## SrLa4Te5 (I4/mmm)
r²SCAN+rVV10 results
stiffness matrix element C11: 90.6 GPa
stiffness matrix element C12: 64.6 GPa
stiffness matrix element C13: 13.1 GPa
stiffness matrix element C33: 134 GPa
stiffness matrix element C44: 11.0 GPa
stiffness matrix element C66: 65.5 GPa

## ScRh2Si2 (I4/mmm)
DFT-r2SCAN results
stiffness matrix element C11: 283 GPa
stiffness matrix element C12: 141 GPa
stiffness matrix element C13: 108 GPa
stiffness matrix element C33: 308 GPa
stiffness matrix element C44: 74.7 GPa
stiffness matrix element C66: 133 GPa